First-principles data

TASK gives V_As near the interface of Al$_{2}$O$_{3}$ with cation-terminated In$_{0.5}$Ga$_{0.5}$As(001) (2.0 Å deep in In$_{0.5}$Ga$_{0.5}$As, measured from interface 1 (upper cation-terminated (001) face of In$_{0.5}$Ga$_{0.5}$As against Al$_{2}$O$_{3}$), 2 Ga + 2 In neighbours) (remark: one site in one model; one charge is only metastable; includes a wider rearrangement of the stack; not converged with the cell's size; the same calculation in HSE06 missed its lab check) an energy of the -1/-3 transition level relative to the valence-band edge of In$_{0.5}$Ga$_{0.5}$As of 1.62 eV and an energy of the -2/-3 transition level relative to the valence-band edge of In$_{0.5}$Ga$_{0.5}$As of 1.24 eV.

HSE06 gives Ga vacancy near the interface of coherently strained In$_{0.5}$Ga$_{0.5}$As on InP(001) (In$_{0.5}$Ga$_{0.5}$As side of interface 1, depth 8.1 Å, 4 As first neighbours) (remark: one site in one model; one charge is only metastable; this method missed its lab check) an energy of the -2/-3 transition level relative to the valence-band edge of In$_{0.5}$Ga$_{0.5}$As of 0.53 eV, an E$_{c}$ − E(-2/-3), In$_{0.5}$Ga$_{0.5}$As of -0.02 eV, an energy of the -2/-3 transition level relative to the valence-band edge of InP of 1.00 eV and an E$_{c}$ − E(-2/-3), InP of 0.32 eV.